Calculated properties

formula, system, functional, remark, solution energy (taking up monoclinic ZrO2 and giving off monoclinic HfO2) [eV per Zr], ΔE_vac(doped) − ΔE_vac(undoped) with ΔE_vac taken as dopant-side face minus far face [eV]
free-standing (001) slab of monoclinic (P21/c) HfO2 with 6 cation layers, "2×1 cell, bare, 1 Zr_Hf per 53 Å² cell, dopants in the second cation layer", LDA on r2SCAN+rVV10 geometries, not checked against measurements, -0.032, -0.02